Fe2Al3Si (P4mm, no. 99) by DFT-r2SCAN -> ΔHf -0.3 eV per atom